Computed values

A Ga atom (neighbours O at 1.86, 1.89, 1.92, 1.97 and 2.05 Å; nearest metal Ga at 2.75 Å; 4.2 Å from the defect) at interstitial H (charge 0; as H on metal; nearest metals Zn at 1.6 Å, Ga at 3.5 Å, Ga at 4.1 Å, Ga at 4.2 Å and In at 4.4 Å) in a-InGaZnO4 at a low density of 4.75 g/cm³ was studied in DFT (r2SCAN) (remark: a learned potential made the glass; this form is never the stable one in HSE06), where its s-channel spin population in the atom's projector augmented-wave sphere equals -0.002 electrons, its atomic p spin population (PAW sphere) equals -0.001 electrons and its d component of the site-projected spin magnetisation (PAW sphere) equals 0.000 electrons.